Calculated properties

With rSCAN, we obtain for NbMn4Mg (No. 216) (remark: doubtful: it includes the strain energy of another functional's geometry) an energy of formation of 0.12 eV per atom.

With DFT-r2SCAN, we obtain for KS8 (No. 139) an energy of formation of -0.16 eV per atom.

Calculations on Be2CdZnTe2Se2 (No. 25) with DFT-HSE06 yield a calculated smallest direct gap of 2.114 eV.

With PET-OMat-S (machine-learned potential), we obtain for CrFeCoPb (No. 216) (remark: without LO-TO splitting) a top optical phonon of 214 cm⁻¹.